First-principles data

crystal	symmetry	theory	density of states within about 0.4 eV of the Fermi level [states/eV per atom]
cubic ordered MgAuAl0.75Ga0.25	P-43m	HSE06	0.337